{"formula": "K3AlP2", "sg": "P-1", "case": "P self-interstitial (P_i), at the chemical potential limit most favorable to the defect", "xc": "r2SCAN+rVV10 with HSE06 band edges", "remark": "further charges may be stable", "defect formation energy with EF halfway between the VBM and CBM [eV]": 0.38}
{"formula": "Cu2InGaO4", "sg": "P-3m1", "case": "In-site vacancy (V_In)", "xc": "r2SCAN with HSE06 band edges", "remark": "further charges may be stable", "number of unpaired spins in charge state -2": 1, "number of unpaired spins in charge state -3": 0.00}
{"formula": "vysotskite (PdS)", "sg": "P42/m", "case": "interstitial S, in the growth that favours it most", "xc": "r2SCAN with HSE06 band edges", "charge-state +3 formation energy (EF at the VB maximum) [eV]": 0.73, "charge-state +2 formation energy (EF at the VB maximum) [eV]": 0.45, "charge-state +1 formation energy (EF at the VB maximum) [eV]": 1.23, "charge-state 0 formation energy (EF at the VB maximum) [eV]": 2.07}
{"formula": "polar orthorhombic HfO2", "case": "Co diffusing interstitially, 3+ charge state", "xc": "HSE06", "remark": "At the highest saddle the closed shell isn't the lowest electronic state; If the spin changes on the way, to 4 unpaired electrons, the barrier in r2SCAN could be as low as 2.86 eV; If the spin changes on the way, to 4 unpaired electrons, the barrier in HSE06 could be as low as 2.84 eV; If the spin changes on the way, to 2 unpaired electrons, the barrier in r2SCAN in the smaller cell could be as low as 3.11 eV", "ΔEm ([0 0 1] direction) [eV]": 3.80}
{"formula": "CsRb2SiF7(210) surface", "sg": "P4/mbm", "case": "top layer Rb, then CsF (out of CsSiF), F, 2 F, Si (out of CsSiF) and 2 F, from the bulk band edges", "xc": "HSE06", "electron affinity (EA) [eV]": -0.9}
{"formula": "β-Ca2SiO4", "sg": "P2_1/c", "case": "Si-site vacancy (V_Si), at the chemical potential limit most favorable to the defect", "xc": "r2SCAN with HSE06 band edges", "remark": "further charges may be stable", "defect formation energy with EF halfway between the VBM and CBM [eV]": 2.31}
{"formula": "A15 V3Ga(111) surface", "case": "top layer half a plane of V, then Ga", "xc": "r2SCAN", "sphere-integrated magnetisation of the outermost vanadium atoms [Bohr magnetons]": 1.94}
{"formula": "LuTiSi(001) surface", "sg": "P4/nmm", "case": "top layer Lu, then Si", "xc": "r2SCAN", "surface energy per unit area [J m-2]": 1.0}
{"formula": "wurtzite AlN", "sg": "P63mc", "case": "C on N's site next to interstitial H", "xc": "HSE06", "association energy for (C_N-H_i)^{•} formed from C_N^{×} + H_i^{•} (isolated defects minus complex) [eV]": 0.86, "association energy for (C_N-H_i)^{×} formed from C_N′ + H_i^{•} (isolated defects minus complex) [eV]": 2.05, "association energy for (C_N-H_i)′′ formed from C_N′ + H_i′ (isolated defects minus complex) [eV]": -0.46}
{"formula": "PbP7", "sg": "P21/c", "case": "(100) surface, ending in P over P and Pb, from the bulk band edges", "xc": "r2SCAN", "electron affinity (EA) [eV]": 4.4}
{"formula": "ZnV3O8", "sg": "P1", "xc": "r2SCAN", "calculated Eg^dir [eV]": 0.59}
{"formula": "ordered Ga0.25Al0.75N", "sg": "Pm", "case": "Mg-for-Al substitution (Mg_Al), 1a (0.5, 0, 0.33)", "xc": "r2SCAN with HSE06 band edges", "remark": "further charges may be stable", "no-phonon line energy for electron trapping by the defect in charge state 0 [eV]": 4.04, "relaxation energy for electron capture in charge state 0 [eV]": 0.61, "mean phonon energy ħω for electron capture at q = 0 [meV]": 72, "HR factor S, lower limit (e⁻ capture, charge state 0)": 8.5, "classical ΔEb for nonradiative electron capture at charge 0 [eV]": 4.77, "emission maximum assuming radiative electron capture by a center of charge 0 [eV]": 3.43}